{"compound": "aluminum nitride AlN", "system": "vacancy–silicon defect pair (VAl–SiAl), charge 0, spin 1, about C1 symmetry, nucleus: Al with 4 N at 1.87 to 1.89 Å, 3.79 Å from the atom with the most spin, mean of 2 alike", "method": "DD-PBE0 on HSE06 geometries", "quadrupole coupling constant CQ(²⁷Al) [MHz]": 3.10, "site spin magnetisation (Voronoi-cell integration) [electrons]": 0.000}